## La₃Ir₄Ge₄ (I-43m, No. 217)
DFT-r2SCAN results
formation energy: -0.82 eV atom⁻¹